an SnS-type monolayer of PbSnSSe (Sn and S above, Pb and Se below), in a form with the polar displacement along the diagonal, on its own relaxed lattice
functional: DFT-r2SCAN
remark: not checked against measurements
energy relative to the polar form: 27.23 meV per 4-atom cell